zinc indium sulfide Zn₃In₂S₆ (P3m1)
functional: HSE06+D3
formation energy: -0.78 eV/atom